Calculated properties

compound, symmetry, theory, result
Ca2 P1 Sb1 Zn1, P21/m, r2SCAN+rVV10, mean Bader basin volume (Ca) 15.1 Å³; mean Bader basin volume (Zn) 20.1 Å³; mean Bader basin volume (Sb) 47.0 Å³; mean Bader basin volume (P) 33.9 Å³
Ga3 I8 Sr1 Tl3, R-3m, r2SCAN+rVV10, mean Bader basin volume (Tl) 33.4 Å³; mean Bader basin volume (Sr) 20.6 Å³; mean Bader basin volume (Ga) 24.6 Å³; mean Bader basin volume (I) 50.0 Å³
Ag3 Al1 Sn1, P21/m, DFT-r2SCAN, mean Bader basin volume (Ag) 19.3 Å³; mean Bader basin volume (Al) 13.1 Å³; mean Bader basin volume (Sn) 22.0 Å³
Ni6 Sc1 Sn6, P6/mmm, DFT-r2SCAN, mean Bader basin volume (Sc) 11.8 Å³; mean Bader basin volume (Ni) 13.3 Å³; mean Bader basin volume (Sn) 19.9 Å³
In1 Pt5 Sc6, Cmmm, DFT-r2SCAN, mean Bader basin volume (Sc) 10.5 Å³; mean Bader basin volume (Pt) 27.1 Å³; mean Bader basin volume (In) 22.5 Å³
Si10 Ta1 W4, I4/mmm, DFT-r2SCAN, mean Bader basin volume (Ta) 13.5 Å³; mean Bader basin volume (W) 15.3 Å³; mean Bader basin volume (Si) 13.0 Å³
C9H11ClN6O2, P21, r2SCAN+rVV10, mean Bader basin volume (C) 7.5 Å³; mean Bader basin volume (H) 6.0 Å³; mean Bader basin volume (O) 17.9 Å³; mean Bader basin volume (N) 12.4 Å³; mean Bader basin volume (Cl) 32.4 Å³
Al6 Nb1 Ti5, Immm, DFT-r2SCAN, mean Bader basin volume (Ti) 12.7 Å³; mean Bader basin volume (Nb) 20.1 Å³; mean Bader basin volume (Al) 18.4 Å³
Co1 Ge3 Zr1, Cmmm, DFT-r2SCAN, mean Bader basin volume (Zr) 15.1 Å³; mean Bader basin volume (Co) 13.4 Å³; mean Bader basin volume (Ge) 17.9 Å³
N2 Nb3, R-3c, DFT-r2SCAN, mean Bader basin volume (Nb) 14.2 Å³; mean Bader basin volume (N) 9.8 Å³
ordered Na1.5Li0.5CeS3, C2/m, DFT-r2SCAN, mean Bader basin volume (Na) 9.4 Å³; mean Bader basin volume (Li) 4.2 Å³; mean Bader basin volume (Ce) 18.2 Å³; mean Bader basin volume (S) 34.0 Å³
In2 K1 Mg3, Immm, DFT-r2SCAN, mean Bader basin volume (K) 23.0 Å³; mean Bader basin volume (Mg) 10.6 Å³; mean Bader basin volume (In) 56.0 Å³